## W3Ni (#225)
DFT (LDA) results
mean atomic volume: 14.2 Å³ per atom

## ordered Sn0.5Ge0.5Se0.5Te0.5 (#99)
DFT (r2SCAN) results
mean atomic volume: 28.1 Å³ per atom